polar orthorhombic (Pca21) HfO2 with Er on 6.25% of the cation sites and compensating vacancies on 1.56% of the O sites, polar-phase (001) in-plane lattice, ε_∥ = 0%, this phase in its lowest-energy epitaxial orientation, single quasirandom Hf30Er2O63 supercell
functional: DFT (LDA)
remark: not checked against measurements
shortest edge of the pseudocubic cell: 4.991 Å
middle edge of the pseudocubic cell: 5.025 Å
longest edge of the pseudocubic cell: 5.193 Å

Hf0.5Zr0.5O2 with the monoclinic P21/c structure and dual cation substitution by Ga (9.38%) and P (9.38%), zero pressure, one Hf13Zr13Ga3P3O64 SQS
functional: DFT (r2SCAN)
remark: not checked against measurements
shortest edge of the pseudocubic cell: 5.093 Å
middle edge of the pseudocubic cell: 5.205 Å
longest edge of the pseudocubic cell: 5.371 Å

polar orthorhombic (Pca21) Hf0.5Zr0.5O2 with Lu on 6.25% of the cation sites and compensating vacancies on 1.56% of the O sites, polar-phase (111) in-plane lattice, ε_∥ = +2%, this phase in its lowest-energy epitaxial orientation, single quasirandom Hf15Zr15Lu2O63 supercell
functional: DFT (LDA)
remark: not checked against measurements
shortest edge of the pseudocubic cell: 5.048 Å
middle edge of the pseudocubic cell: 5.072 Å
longest edge of the pseudocubic cell: 5.239 Å

magnesium and molybdenum co-doped ZrO2, antipolar orthorhombic phase (Pbca), at 6.25% and 6.25% of cation sites, respectively, zero pressure, one Zr28Mg2Mo2O64 SQS
functional: DFT (r2SCAN)
remark: not checked against measurements
shortest edge of the pseudocubic cell: 5.022 Å
middle edge of the pseudocubic cell: 5.085 Å
longest edge of the pseudocubic cell: 5.246 Å

antipolar Pbca phase of Hf0.5Zr0.5O2 with 6.25% cation-site Sc and 3.12% anion-site H substitution, zero pressure, one Hf15Zr15Sc2O62H2 SQS
functional: r²SCAN+rVV10
remark: not checked against measurements
shortest edge of the pseudocubic cell: 5.009 Å
middle edge of the pseudocubic cell: 5.069 Å
longest edge of the pseudocubic cell: 5.230 Å